Calculated properties

r2SCAN+rVV10 predicts that single Ir atom on suspended single-layer 1H-WSe<sub>2</sub> with one V_Se in the top face (where it lands from below) (remark: this method missed its lab check) has a height relative to the layer mid-plane (negative below) of -2.69 Å.
r2SCAN+rVV10 predicts that one Cr atom on free-standing monolayer 1H-WS2 with one S vacancy in the upper face (at the transition state for passing through) has a height relative to the layer mid-plane (negative below) of -0.19 Å, a Bader charge of Cr of 0.76 e, a Cr magnetic moment (Hirshfeld) of 0.13 Bohr magnetons, a total magnetic moment of 0 Bohr magnetons, a shortest Cr–W interatomic distance of 2.25 Å and a shortest Cr–S interatomic distance of 2.29 Å.
r2SCAN+rVV10 predicts that single Pb atom on suspended single-layer 1H-WSe<sub>2</sub> with one V_Se in the top face (at the transition state for passing through) has a height relative to the layer mid-plane (negative below) of -1.63 Å, a Bader charge of Pb of 0.46 e, a Pb magnetic moment (Hirshfeld) of 0.18 Bohr magnetons, a total magnetic moment of 2 Bohr magnetons, a shortest Pb–Se interatomic distance of 2.48 Å and a shortest Pb–W interatomic distance of 2.69 Å.
r2SCAN+rVV10 gives single Al atom on freestanding 1T-HfSe<sub>2</sub> monolayer with one Se vacancy in the top Se layer (where it lands from above) (remark: this method missed its lab check) a height relative to the layer mid-plane (negative below) of 2.13 Å.
r2SCAN+rVV10 predicts that lone lithium atom on a free-standing one-layer h-BN membrane with a 21.8° pentagon/heptagon tilt grain boundary of the N-N bonded type (at its deepest site) has a height relative to the layer mid-plane (negative below) of -2.01 Å, a Bader charge of Li of 0.91 e, a Li magnetic moment (Hirshfeld) of 0.01 Bohr magnetons, a total magnetic moment of 1 Bohr magnetons and a shortest Li–N interatomic distance of 1.87 Å.
r2SCAN+rVV10 gives one In atom on free-standing monolayer 1H-MoS2 with two neighbouring S vacancies in the upper face (at the transition state for passing through) a height relative to the layer mid-plane (negative below) of 0.59 Å, a Bader charge of In of 0.51 e, an In magnetic moment (Hirshfeld) of 0.03 Bohr magnetons, a total magnetic moment of 1 Bohr magnetons, a shortest In–S interatomic distance of 2.58 Å and a shortest In–Mo interatomic distance of 2.60 Å.
r2SCAN+rVV10 gives lone scandium atom on a free-standing one-layer h-BN membrane with a 21.8° pentagon/heptagon tilt grain boundary of the B-B bonded type (where it lands from above) (remark: this method missed its lab check) a height relative to the layer mid-plane (negative below) of 2.01 Å.
r2SCAN+rVV10 gives lone bismuth adatom on suspended monolayer 1H-MoS<sub>2</sub> with one oxygen dopant replacing an S atom of the upper face (where it lands from above) (remark: this method missed its lab check) a height relative to the layer mid-plane (negative below) of 3.95 Å.
r2SCAN+rVV10 gives Ir single atom on defective free-standing 1H-MoS<sub>2</sub> monolayer with a four-atom vacancy (1 Mo + 3 neighbouring S) cut from the upper side (where it lands from above) (remark: this method missed its lab check) a height relative to the layer mid-plane (negative below) of -0.07 Å.
r2SCAN+rVV10 gives Fe adatom on free-standing h-BN monolayer with one 90°-rotated bond (Stone-Wales defect) (at the transition state for passing through) (remark: the atom heals the defect) a height relative to the layer mid-plane (negative below) of -1.81 Å, a Bader charge of Fe of 0.41 e, a Fe magnetic moment (Hirshfeld) of 3.94 Bohr magnetons, a total magnetic moment of 4 Bohr magnetons, a shortest Fe–N interatomic distance of 2.00 Å and a shortest Fe–B interatomic distance of 2.10 Å.
r2SCAN+rVV10 predicts that one He atom on free-standing monolayer 1H-WS2 with one S vacancy in the upper face (at the transition state for passing through) has a height above the sheet's mid-plane of -0.72 Å, a distance to the defect center projected onto the sheet plane of 1.72 Å, a Bader charge on He of -0.11 e, a nearest-neighbour He(guest)–W(sheet) separation of 1.72 Å, a pore expansion (mean in-plane displacement of the nearest atoms away from the guest) of 0.17 Å and a maximum atomic displacement in the sheet of 0.29 Å.
r2SCAN+rVV10 gives lone potassium adatom on suspended monolayer 1H-MoSe<sub>2</sub> with one oxygen dopant replacing an Se atom of the upper face (where it lands from below) (remark: this method missed its lab check) a height relative to the layer mid-plane (negative below) of -4.22 Å.
r2SCAN+rVV10 predicts that single In atom on suspended single-layer 1H-MoTe<sub>2</sub> with one V_Te in the top face (where it lands from below) (remark: this method missed its lab check) has a height relative to the layer mid-plane (negative below) of -4.09 Å.
r2SCAN+rVV10 gives single Na atom on freestanding 1T-TiS<sub>2</sub> monolayer with one S vacancy in the top S layer (where it lands from below) (remark: this method missed its lab check) a height relative to the layer mid-plane (negative below) of -3.22 Å.
r2SCAN+rVV10 gives single K atom on free-standing ML 1H-WS<sub>2</sub> with an in-plane S divacancy, both vacancies in the top face at adjacent sites (where it lands from above) (remark: this method missed its lab check) a height relative to the layer mid-plane (negative below) of 3.31 Å.
r2SCAN+rVV10 predicts that a single Ne atom on free-standing single-layer 1H-WS<sub>2</sub> with a monovacancy in the upper S plane (at the transition state for passing through) has a height above the sheet's mid-plane of -0.61 Å, a distance to the defect center projected onto the sheet plane of 1.82 Å, a Bader charge on Ne of -0.13 e, a nearest-neighbour Ne(guest)–W(sheet) separation of 2.17 Å, a pore expansion (mean in-plane displacement of the nearest atoms away from the guest) of 0.30 Å and a maximum atomic displacement in the sheet of 0.34 Å.
r2SCAN+rVV10 predicts that Pb single atom on defective free-standing 1H-MoS<sub>2</sub> monolayer with a four-atom vacancy (1 Mo + 3 neighbouring S) cut from the upper side (where it lands from above) (remark: this method missed its lab check) has a height relative to the layer mid-plane (negative below) of 2.43 Å.
r2SCAN+rVV10 gives lone magnesium atom on a free-standing one-layer h-BN membrane with a 21.8° pentagon/heptagon tilt grain boundary of the N-N bonded type (where it lands from above) (remark: this method missed its lab check) a height relative to the layer mid-plane (negative below) of 3.41 Å.
r2SCAN+rVV10 gives single Sb atom on free-standing ML 1H-WS<sub>2</sub> with an in-plane S divacancy, both vacancies in the top face at adjacent sites (where it lands from below) (remark: this method missed its lab check) a height relative to the layer mid-plane (negative below) of -4.00 Å.
r2SCAN+rVV10 gives single Na atom on freestanding 1T-HfS<sub>2</sub> monolayer with one S vacancy in the top S layer (where it lands from below) (remark: this method missed its lab check) a height relative to the layer mid-plane (negative below) of -3.18 Å.
r2SCAN+rVV10 gives lone iridium adatom on suspended monolayer 1H-MoTe<sub>2</sub> with one oxygen dopant replacing an Te atom of the upper face (at the transition state for passing through) a height relative to the layer mid-plane (negative below) of -2.42 Å, a Bader charge of Ir of -0.60 e, an Ir magnetic moment (Hirshfeld) of 0.41 Bohr magnetons, a total magnetic moment of 1 Bohr magnetons, a shortest Ir–Te interatomic distance of 2.46 Å and a shortest Ir–Mo interatomic distance of 2.51 Å.
r2SCAN+rVV10 gives single Li atom on freestanding 1T-HfS<sub>2</sub> monolayer with one S vacancy in the top S layer (where it lands from below) (remark: this method missed its lab check) a height relative to the layer mid-plane (negative below) of -2.60 Å.
r2SCAN+rVV10 predicts that single Pt atom on free-standing ML 1H-MoS<sub>2</sub> with an in-plane S divacancy, both vacancies in the top face at adjacent sites (at the transition state for passing through) has a height relative to the layer mid-plane (negative below) of 0.13 Å, a Bader charge of Pt of -0.36 e, a Pt magnetic moment (Hirshfeld) of 0.01 Bohr magnetons, a total magnetic moment of 0 Bohr magnetons, a shortest Pt–S interatomic distance of 2.25 Å and a shortest Pt–Mo interatomic distance of 2.44 Å.
r2SCAN+rVV10 predicts that Ti single atom on defective free-standing 1H-WS<sub>2</sub> monolayer with a four-atom vacancy (1 W + 3 neighbouring S) cut from the upper side (where it lands from below) (remark: this method missed its lab check) has a height relative to the layer mid-plane (negative below) of -0.19 Å.
r2SCAN+rVV10 gives Na adatom on free-standing single-layer 1T-PtSe<sub>2</sub> with a V_Pt monovacancy (where it lands from above) (remark: this method missed its lab check) a height relative to the layer mid-plane (negative below) of 2.79 Å.
r2SCAN+rVV10 predicts that an W adatom on monolayer 1H-MoS<sub>2</sub> (free-standing, one S vacancy in the upper face) under 4% biaxial tension (at the transition state for passing through) has a height relative to the layer mid-plane (negative below) of -1.41 Å, a Bader charge of W of 0.98 e, a W magnetic moment (Hirshfeld) of 0.16 Bohr magnetons, a total magnetic moment of 0 Bohr magnetons, a shortest W–S interatomic distance of 2.26 Å and a shortest W–Mo interatomic distance of 2.44 Å.
r2SCAN+rVV10 gives single Ni atom on suspended single-layer 1H-MoS<sub>2</sub> with one V_S in the top face (where it lands from below) (remark: this method missed its lab check) a height relative to the layer mid-plane (negative below) of -2.50 Å.
r2SCAN+rVV10 predicts that single Cr atom on free-standing ML 1H-WSe<sub>2</sub> with an in-plane Se divacancy, both vacancies in the top face at adjacent sites (where it lands from above) (remark: this method missed its lab check) has a height relative to the layer mid-plane (negative below) of 2.01 Å.
r2SCAN+rVV10 gives one In atom on free-standing monolayer 1H-MoSe2 with a vacancy of one Mo and three of its Se neighbours (cut from the upper face) (at the transition state for passing through) a height relative to the layer mid-plane (negative below) of -0.50 Å, a Bader charge of In of 0.62 e, an In magnetic moment (Hirshfeld) of 0.03 Bohr magnetons, a total magnetic moment of 1 Bohr magnetons, a shortest In–Se interatomic distance of 2.62 Å and a shortest In–Mo interatomic distance of 2.81 Å.
r2SCAN+rVV10 gives one Sb atom on free-standing monolayer GaS with one S vacancy in the upper face (where it lands from above) (remark: this method missed its lab check) a height relative to the layer mid-plane (negative below) of 2.94 Å.
r2SCAN+rVV10 gives single Na atom on freestanding 1T-SnS<sub>2</sub> monolayer with one S vacancy in the top S layer (where it lands from below) (remark: this method missed its lab check) a height relative to the layer mid-plane (negative below) of -3.44 Å.
r2SCAN+rVV10 gives single In atom on freestanding monolayer 1H-WSe<sub>2</sub> with a V_W defect (at the transition state for passing through) a height relative to the layer mid-plane (negative below) of 2.51 Å, a Bader charge of In of 0.80 e, an In magnetic moment (Hirshfeld) of 0.18 Bohr magnetons, a total magnetic moment of 1 Bohr magnetons, a shortest In–Se interatomic distance of 2.54 Å and a sheet distortion energy (E<sub>dist</sub>) of 1.26 eV.